GGA-PBEsol run on hydroxylated α-cristobalite SiO2(101) (single silanols, 4.9 OH/nm²), band of the Si-O stretch of OH bonded to Si (mixed with the bend of OH bonded to Si; motion of the slab's own bonds; the lower in wavenumber of 2 such; 2 modes per cell) at the reacting site before the step O-MoOCl3* + NH3 → O-MoOCl2(NH2)* + HCl (earlier: MoOCl4 binds at O-H and loses Cl as HCl), 1.6 nm² cell (remark: such values missed their lab check in r2SCAN+rVV10; less sure, as it couples to atoms that were held) finished: mean harmonic wavenumber weighted by IR intensity = 863 cm-1